Calculations on La on Zr's site next to a vacancy of O in monoclinic ZrO2 (P21/c) (charge 0, spin 1/2, on the O site with 3 Zr at a mean 2.09 Å, about C1 symmetry, nucleus: O with 3 Zr at 2.09 to 2.16 Å and 1 La at 3.13 Å, 4.63 Å from the atom with the most spin) with r2SCAN on HSE06 geometries yield a quadrupole coupling eQVzz/h of ¹⁷O of -1.33 MHz and a net spin on the atom (in its Voronoi cell) of 0.034 electrons.